Computed values

Bi4Te3 (R-3m)
functional: r2SCAN+D3(BJ)
density: 8.251 g/cc
mean nearest-neighbour distance: 3.089 angstrom
cell length a: 4.440 angstrom
c-axis lattice parameter: 86.18 angstrom
first-shell ⟨d⟩ at the Bi site: 3.125 angstrom
expt.: Bi4Te3 (pilsenite, R-3m): density = 8.45 g/cm³

In5AsAlP7 (R3m)
functional: OFR2
density of states within about 0.4 eV of the Fermi energy: 0.139 states/eV per atom